Calculated properties

Task: estimate the PBEsol ΔSCF on r2SCAN geometries result for the (Ca_{Y} + Si_{Y}) complex in cubic Y2O3 (charge 0, on the Y site with 6 O at 2.25 to 2.33 Å, atom: Si with 4 O at 1.67 to 1.69 Å, part of the defect) (remark: such values missed their lab check; the frozen core may make Si's shifts 10 to 20% too large).
Answer: Si 2p XPS chemical shift vs. Si on the Y site (q = +1) -0.28 eV

Task: estimate the transition-state theory with Eckart tunneling on PW6B95-D3(BJ)//ωB97X-D3(BJ) result for the gas-phase ligand exchange Rh(MeCp)(chd) + Al(CH3)3 → Rh(CH3)(chd) + Al(MeCp)(CH3)2 (chd: 1,3-cyclohexadiene) (remark: not checked against measurements; in ωB97M-V at 300 °C it's limited by the products' separation, so only an upper bound).
Answer: log₁₀[k∞(100 °C)/(cm³ molec⁻¹ s⁻¹)] -33.2, log₁₀[k∞(200 °C)/(cm³ molec⁻¹ s⁻¹)] -27.9, log₁₀[k∞(300 °C)/(cm³ molec⁻¹ s⁻¹)] -24.4 and log₁₀[k∞(400 °C)/(cm³ molec⁻¹ s⁻¹)] -21.9